First-principles data

r2SCAN + one-dimensional multiphonon theory with HSE06 coupling run on cassiterite (SnO2), rhodium atom occupying a tin lattice site, net spin 2 μB at charge +1 and 1 μB at charge 0 (remark: other routes probably dominate; depends on where the coupling is taken; such values missed their lab check badly, and real capture can be far faster) finished: direct multiphonon capture cross-section at 300 K (hole capture at charge 0) = 4.4e-20 cm²
r2SCAN run on amorphous In-Ga-Zn oxide (In:Ga:Zn = 3:2:1), O atom (bonded to 2 In and 2 Ga; 2.58 Å from the defect) at an O vacancy holding one H (charge +1; as H on metal; the missing O was bonded to 1 In, 2 Ga and 1 Zn; nearest metals Ga at 1.8 Å, In at 2.0 Å, Ga at 2.6 Å, Zn at 3.1 Å and Ga at 3.2 Å) (remark: not checked against measurements; a learned potential made the glass; without the cell's charged background, about 0.2 eV higher per unit of positive charge; with the core hole its sign may differ) finished: initial-state O 1s binding-energy shift (relative to its element's mean in the defect-free film) = 0.41 eV, initial-state O 1s binding-energy shift (relative to the same atom without the defect) = -0.03 eV
HISS run on HfO2 [Pca21, #29], tungsten atom occupying a hafnium lattice site, net spin 1 μB at charge -3 and 0 μB at charge -4 finished: mass-weighted displacement ΔQ between the charge states (-3/-4) = 7.69 amu^½ Å, largest displacement of an atom between the charge states (-3/-4) = 0.47 Å
optB88-vdW//rev-vdW-DF2 run on SiF3I on ZrSi2(021) (axes c < a < b), Si termination (remark: the same calculation in rev-vdW-DF2 missed its lab check) finished: adsorption energy (negative if bound) = -0.46 eV, formation energy (against HF(g), SiH4(g), HI(g) and H2(g)) = -5.06 eV
RPBE//r2SCAN+rVV10 run on initially bare Si-Co-Si-trilayer-terminated CoSi2(111) after adsorption of 12.8 Cl per nm², reaction 1/2 Cl2(g) → Cl(surface), 1.10 nm² cell (remark: not checked against measurements; a rebuilt layer, which a real surface needn't reach) finished: mean reaction energy (from zero up to this coverage) = -1.38 eV, mean reaction energy (from 8.2 per nm² up to this coverage) = -0.81 eV
r2SCAN + Kubo-Greenwood on PBEsol geometries run on Cu [Fm-3m, #225], randomly placed Br atoms on Cu sites, 2.9 per 100 lattice sites, atoms at rest, averaged over directions finished: residual resistivity = 22.0 μΩ cm, residual resistivity per defect concentration = 7.6 μΩ cm per % of sites
HISS run on V_Si near the Si4O5N2/Si(001) interface, 5.1 Å into the Si from interface 1, at a site bonded to 4 Si, Fermi level at the VBM of Si, against Si (remark: one site in one model; not checked against measurements) finished: formation energy (charge -1) = 4.38 eV, formation energy (charge -2) = 5.97 eV
r2SCAN run on Ir interstitial in a-CaMgSi2O6, charge -1, Fermi level at mid-gap, mean over cells' lowest sites (remark: not checked against measurements; a learned potential made the glass) finished: solution energy (against bulk Ir) = 4.20 eV, solution energy (against a free Ir atom) = -2.91 eV
HSE06-D3(BJ)//r2SCAN+rVV10 run on ZrO2(-111) (monoclinic phase, bare surface), reaction Zr(acnac)* + Hacnac(g) → Zr(acnac)2* + H* (on O) (acnac = 4-iminopent-2-en-2-olate) at a top Zr atom (originally bonded to 6 O), 1.33 nm² cell (remark: not checked against measurements; a state may be metastable) finished: reaction energy of the ligand's uptake = -1.58 eV
r2SCAN run on α-Al2O3 [R-3c, #167], complex formed by a fluorine atom occupying an oxygen lattice site and an yttrium atom occupying an aluminum lattice site, charge +1 (remark: such values missed their lab check) finished: initial-state O 1s binding-energy shift from the perfect crystal (one atom 2.1 Å from the defect's centre) = 0.25 eV, initial-state O 1s binding-energy shift from the perfect crystal (one atom 2.2 Å from the defect's centre, the lower in value of 2 sorts there) = 0.15 eV, initial-state O 1s binding-energy shift from the perfect crystal (mean over 2 atoms 2.2 Å from the defect's centre, the higher in value of 2 sorts there) = 0.32 eV, initial-state O 1s binding-energy shift from the perfect crystal (one atom 2.7 Å from the defect's centre) = 0.58 eV, initial-state O 1s binding-energy shift from the perfect crystal (one atom 3.1 Å from the defect's centre) = 0.13 eV, initial-state O 1s binding-energy shift from the perfect crystal (one atom 3.3 Å from the defect's centre, the lower in value of 2 sorts there) = 0.41 eV
PBEsol on HSE06 geometries run on 2H-AlN, complex formed by a beryllium atom occupying an aluminum lattice site and a sulfur atom occupying a nitrogen lattice site, charge +1, spin 1/2, about Cs symmetry, nucleus: S with 1 Be at 2.04 Å and 3 Al at 2.21 to 2.30 Å, part of the defect, 3.11 Å from the atom with the most spin (remark: the isotropic part lacks core polarization) finished: isotropic ³³S hyperfine coupling a = 5.40 MHz, axial ³³S hyperfine coupling b (A∥ = a + 2b) = 5.12 MHz
r2SCAN run on Co [Fm-3m, #225], in shear on (111) along [11-2], other stresses relaxed (remark: the same calculation in PBEsol missed its lab check; in PBEsol an instability sets in before the peak) finished: ideal shear strength (first peak of the true stress) = 4.69 GPa
r2SCAN run on 3C-SiC, silver atom occupying a silicon lattice site, net spin 3 μB at charge 0 and 2 μB at charge -1 (remark: the spin is unsure; the carrier changes its orbital on the way; from an extrapolated curve; such barriers missed their lab check, and real ones can be far lower) finished: classical capture barrier from the configuration-coordinate curves (electron capture at charge 0) = 0.05 eV, classical capture barrier from the configuration-coordinate curves (hole capture at charge -1) = 1.33 eV
HSE06 run on interstitial H near the interface of SiO2 on the polar faces of Al0.25Ga0.75N, 3.6 Å into the amorphous SiO2 from interface 1, the metal face, (0001), of Al0.25Ga0.75N against SiO2, bonded to 1 O at charge +1, bonded to 1 Si at charge -1 (remark: one site in one model; the defect moves or rebonds away from this site; not converged with the cell's size; its depth differs with its charge; this method missed its lab check) finished: effective correlation energy U (charge 0) = -3.08 eV
r2SCAN run on N-doped Si3Ge (P-4m2, 0.694% of Si sites substituted, 2.5×10²⁰ cm⁻³), ordered alloy, periodic array of neutral dopants, site beside 4 Si, at the undoped r2SCAN lattice, site symmetry m (remark: not checked against measurements) finished: mean linear lattice strain if the cell were freed = -0.150 %, lattice strain along c if the cell were freed = -0.172 %, lattice strain perpendicular to c if the cell were freed = -0.140 %, linear lattice strain per dopant density = -5.98 Å³, calculated change in the band gap from the dopants' lattice strain alone = -0.008 eV
LAK on r2SCAN geometries run on amorphous In-Ga-Zn oxide (In:Ga:Zn = 4:2:3), O atom (bonded to 2 In and 2 Zn; 3.18 Å from the defect) at an O vacancy with one H 2.2 Å away (charge -1; as H on metal; the missing O was bonded to 2 In and 2 Ga; the metals nearest to the vacant site are In at 1.5 Å, Zn at 1.7 Å, In at 2.3 Å, Ga at 2.8 Å and Ga at 3.7 Å) (remark: such values missed their lab check; a learned potential made the glass; metals trap two of the electrons, and in HSE06 such forms are almost never as stable as charge +1) finished: quadrupole coupling C_Q of ¹⁷O = 1.04 MHz
r2SCAN+rVV10 run on I adsorbed on clean Ir(100), coverage 10.2 nm⁻², reaction I(g) → I(surface), 1.18 nm² cell (remark: this method missed its lab check; a rebuilt layer, which a real surface needn't reach) finished: mean reaction energy (from zero up to this coverage) = -2.59 eV
r2SCAN run on interfacial Hf in the Cu(111)/Ta-TaN(0001) coincidence interface (Ta-terminated TaN, WC structure type), one solute atom per 0.66 nm², matched at 4:3 surface cells, rotated by 30°, TaN strained by -0.6% and -0.6% (remark: not checked against measurements; an idealized interface, with no sites tried inside the TaN) finished: segregation energy from a substitutional site in bulk Cu (negative if bound) (most stable site) = -0.16 eV
r2SCAN run on amorphous InGaO_x (In/Ga = 1/5), O atom (bonded to 3 Ga at 1.86 to 1.99 Å), defect-free, quenched sample 3 (remark: such values missed their lab check; a learned potential made the glass) finished: quadrupole coupling C_Q of ¹⁷O = 5.36 MHz, field-gradient asymmetry η = 0.39
TASK on r2SCAN geometries run on ZnO:P (P6₃mc) with [P] = 5.9×10²⁰ cm⁻³ (1.39% of Zn sites), periodic array of neutral dopants, at the undoped r2SCAN lattice, site symmetry 3m, no spin-orbit coupling (remark: not checked against measurements) finished: dopant scattering potential for electrons (rms matrix element times cell volume, between states 0.40 Å⁻¹ apart and 0.54 eV from the band edge) = 190 eV Å³
harmonic transition-state theory on optB88-vdW//rev-vdW-DF2 run on the reaction RuCl4* + Si* → RuCl3* + SiCl* on Ru/Si-terminated CsCl-type RuSi(110) precovered with 14.4 Si per nm², 0.97 nm² cell (remark: the same calculation in rev-vdW-DF2 missed its lab check on clean surfaces' barriers; the surface itself rearranges; an adsorbed state may be short-lived; only an estimate, as no saddle converged) finished: log10 of the forward rate constant in s⁻¹ (200 °C, per site at unit coverages) = -18.0, log10 of the forward rate constant in s⁻¹ (300 °C, per site at unit coverages) = -12.3, log10 of the forward rate constant in s⁻¹ (400 °C, per site at unit coverages) = -8.4
ωB97X-D3(BJ) run on gaseous Cr(CO)4(PMe3)⁻, doublet, anion of: tetracarbonyl(trimethylphosphine)chromium finished: Hirshfeld charge on the Cr atom = 0.09 e, least positive Hirshfeld charge on one carbonyl ligand = -0.32 e, most positive Hirshfeld charge on one carbonyl ligand = -0.25 e, Hirshfeld charge on the trimethylphosphine ligand = 0.06 e, Hirshfeld spin population on the Cr atom = 0.39, lowest Hirshfeld spin population on one carbonyl ligand = -0.03
HSE06 ΔSCF on r2SCAN geometries run on amorphous In-Ga-Zn oxide (In:Ga:Zn = 1:1:2), metal with a share of the trapped electrons at an O vacancy (charge 0) (remark: not checked against measurements; a learned potential made the glass; some sites may ionize in a larger cell; some sites aren't minima in HSE06; some sites include a lasting rearrangement of the glass) finished: core-level In 3d binding-energy shift (relative to its element's mean in the defect-free film, mean over 17 sites where that is In) = -0.32 eV, core-level In 3d binding-energy shift (relative to its element's mean in the defect-free film, lowest of 17 sites where that is In) = -0.78 eV, core-level In 3d binding-energy shift (relative to its element's mean in the defect-free film, highest of 17 sites where that is In) = -0.06 eV, scatter (1σ) of the core-level In 3d binding-energy shift (over 17 sites where that is In) = 0.21 eV, core-level In 3d binding-energy shift (relative to its element's mean in the defect-free film, mean over the 12 sites where it's bonded to 4 O) = -0.34 eV, core-level In 3d binding-energy shift (relative to its element's mean in the defect-free film, mean over the 3 sites where it's bonded to 5 O) = -0.23 eV
r2SCAN on HSE06 geometries run on C [Fd-3m], W on C's site, charge +1, spin 1/2, about D2d symmetry, nucleus: C with 4 C at 1.52 to 1.54 Å, 5.06 Å from the atom with the most spin, mean of 8 alike (remark: in a test radical the isotropic part was over 25% off the all-electron value) finished: isotropic ¹³C hyperfine coupling a = 1.62 MHz, axial ¹³C hyperfine coupling b (A∥ = a + 2b) = 0.18 MHz